DFT results

r²SCAN predicts that an O atom (bonded to 3 In and 1 Zn at 1.99 to 2.25 Å) in a-InGaZnO4 (cooling rate 3 K/ps) (quenched sample no. 4, free of defects) (remark: such values missed their lab check; a learned potential made the glass; the sign means little, as η is near 1) has a nuclear quadrupole coupling constant C_Q of ¹⁷O of -2.22 MHz and a quadrupole asymmetry parameter η of 0.97.